Computed values

## Cu7Fe in I4/mmm, no. 139
PET-OMat-S (machine-learned potential) results
bulk modulus: 141 GPa

## LuGa2 in P6/mmm, no. 191
DFT-PBEsol results
bulk modulus: 86 GPa

## SrZn2YTe4 in P2/m, no. 10
DFT-PBEsol results
bulk modulus: 43 GPa

## Pb7S3SeTe3 in R3m, no. 160
SevenNet-0 (machine-learned potential) results
bulk modulus: 42 GPa

## BaCuPb2 in Cmcm, on the lattice of BaCuSn2
DFT-r2SCAN results
bulk modulus: 62 GPa

## Ba4YAsO8 in Cmmm, no. 65
DFT-PBEsol results
bulk modulus: 107 GPa

## CuGa2Te4 in I-42m, no. 121, input structure in space group I-42m
DFT-r2SCAN results
bulk modulus: 35 GPa

## CsBrF6 in R-3m, no. 166
DFT-PBEsol results
bulk modulus: 14 GPa

## FeAg8 in I4/mmm
SevenNet-0 (machine-learned potential) results
bulk modulus: 94 GPa

## Lu6MoO12 in R-3, no. 148, constrained to the Sc6MoO12 lattice
DFT-HSE06 results
bulk modulus: 272 GPa

## SrZn3Ga in I4mm, no. 107
PET-OMAD-S (machine-learned potential) results
bulk modulus: 55 GPa

## HgB4O7 in Cmcm, no. 63
DFT-r2SCAN results
bulk modulus: 217 GPa

## SnTiH6 in Fm-3m
SevenNet-0 (machine-learned potential) results
bulk modulus: 50 GPa

## Ru3Ga in Pm-3m, no. 221, constrained to the Fe3Ga lattice
DFT-PBEsol results
bulk modulus: 522 GPa

## WNi3 in P21/m, no. 11
EAM (force field) results
remark: doubtful: it relaxed to a cell whose proportions differ from the given one's by over 8%
bulk modulus: 166 GPa

## KPb3 in R-3m
PET-OMAD-S (machine-learned potential) results
bulk modulus: 18 GPa